Calculated properties

We ran HSE06 on interstitial C near the interface of SiO2 on the polar faces of 4H-SiC (model 3) (1.9 Å into the 4H-SiC from interface 1, the Si face, (0001), of 4H-SiC against SiO2, bonded to 1 C + 2 Si at charge +2, bonded to 4 Si at charge -2) (remark: one site in one model; shallow levels aren't counted; the defect moves or rebonds away from this site; its depth differs with its charge) and found that its equilibrium charge state for E_F = E_VBM of 4H-SiC is 2 e and its equilibrium charge state at E_F = E_C in 4H-SiC is -2 e.